a C dangling bond (backed by three Si) near the interface of SiO2 on the polar faces of 4H-SiC, 0.8 Å into the 4H-SiC from interface 2, the C face, (000-1), of 4H-SiC against SiO2, total charge 0, reaction: among the atoms of C• + HCl, a step that breaks Cl-H and forms Si-Cl and O-H / r2SCAN+rVV10 (remark: one path at one site in one model; a more direct path may be much lower; not checked against measurements) / forward reaction barrier: 1.58 eV / energy of the transition state relative to the final state: 0.32 eV